Computed values

formula; functional; remark; result
the reaction AlHF2* → AlF2* + H* on Ru(0001); harmonic transition-state theory on optB88-vdW//rev-vdW-DF2; the same calculation in rev-vdW-DF2 missed its lab check on barriers; "200 °C forward rate constant, log10(k/s⁻¹) 13.0; 300 °C forward rate constant, log10(k/s⁻¹) 13.1; 400 °C forward rate constant, log10(k/s⁻¹) 13.1; log10(k_rev/s⁻¹) at 300 °C, per site at unit coverages 13.0; log10 γ at 300 °C, γ = reaction probability per gas-surface collision 0.0"
bond scission of adsorbed SiI3N(CH3)2 that gives N(CH3)2* and SiI3* on Si-terminated MoSi2(112) with the tetragonal crystal structure; harmonic transition-state theory on r2SCAN+rVV10//rev-vdW-DF2; "the same calculation in rev-vdW-DF2 missed its lab check on barriers; only an estimate, as no saddle converged; further bonds break past the saddle"; "200 °C forward rate constant, log10(k/s⁻¹) 5.2; 300 °C forward rate constant, log10(k/s⁻¹) 6.8; 400 °C forward rate constant, log10(k/s⁻¹) 7.8; log10(k_rev/s⁻¹) at 300 °C, per site at unit coverages -5.4; log10 γ at 300 °C, γ = reaction probability per gas-surface collision -2.4"
*BH2F → *BHF + *H over Mo(321); harmonic transition-state theory on rev-vdW-DF2; this method missed its lab check on barriers; "200 °C forward rate constant, log10(k/s⁻¹) 13.0; 300 °C forward rate constant, log10(k/s⁻¹) 13.1; 400 °C forward rate constant, log10(k/s⁻¹) 13.1; log10(k_rev/s⁻¹) at 300 °C, per site at unit coverages 7.7; log10 γ at 300 °C, γ = reaction probability per gas-surface collision 0.0"
dissociation of adsorbed CH3CCH2 into CH2CCH2* and H* on Al-terminated θ-CuAl2(001); harmonic transition-state theory on optB88-vdW//rev-vdW-DF2; the same calculation in rev-vdW-DF2 missed its lab check on barriers; "200 °C forward rate constant, log10(k/s⁻¹) -1.9; 300 °C forward rate constant, log10(k/s⁻¹) 0.7; 400 °C forward rate constant, log10(k/s⁻¹) 2.5; log10(k_rev/s⁻¹) at 300 °C, per site at unit coverages 3.6"
Ir(C2H4)F5* dissociation into IrF5* and C2H4* on Ir(111); harmonic transition-state theory on r2SCAN+rVV10//rev-vdW-DF2; "the same calculation in rev-vdW-DF2 missed its lab check on barriers; only an estimate, as no saddle converged"; "200 °C forward rate constant, log10(k/s⁻¹) -5.4; 300 °C forward rate constant, log10(k/s⁻¹) -1.7; 400 °C forward rate constant, log10(k/s⁻¹) 0.9; log10(k_rev/s⁻¹) at 300 °C, per site at unit coverages -5.4"
the reaction CH2CHCCH2* → CH2CHCCH* + H* on Rh(211); harmonic transition-state theory on optB88-vdW//rev-vdW-DF2; the same calculation in rev-vdW-DF2 missed its lab check on barriers; "200 °C forward rate constant, log10(k/s⁻¹) 9.2; 300 °C forward rate constant, log10(k/s⁻¹) 9.9; 400 °C forward rate constant, log10(k/s⁻¹) 10.4; log10(k_rev/s⁻¹) at 300 °C, per site at unit coverages 5.4"